HfNiSi [F-43m]; GGA-PBEsol; elastic constant C44: 93.62 GPa; Poisson's ratio νH in the Hill approximation: 0.264; longitudinal sound speed in the polycrystalline material: 5.602 km/s; aggregate shear-wave velocity VS: 3.172 km/s; elastic Debye temperature θD: 419.3 K